Simulation summary

crystal, case, method, remark, electric quadrupole interaction constant eQV_zz/h of O-17 [MHz], EFG asymmetry parameter η
α-quartz silica, "P–Ge defect pair (P_Si–Ge_Si), charge 0, spin 1/2, about C1 symmetry, nucleus: O with 1 Si at 1.61 Å and 1 Ge at 1.83 Å, 1.83 Å from the atom with the most spin", HSE06, "this charge is never the stable one; the sign means little, as η is near 1", -4.37, 0.99